DFT results

According to r2SCAN+rVV10, tetragonal Fe2SSe (P4mm) (remark: doubtful) has a computed band gap E_g of 0.00 eV. At the HSE06 level, rhombohedral ScInO3 (R32) shows a computed band gap E_g of 4.53 eV. At the LDA level, rhombohedral Al4PAsSb2 (R3m) shows a computed band gap E_g of 0.56 eV. According to PBE, rhombohedral Li2NbSbSe6 (R-3) has a computed band gap E_g of 0.00 eV.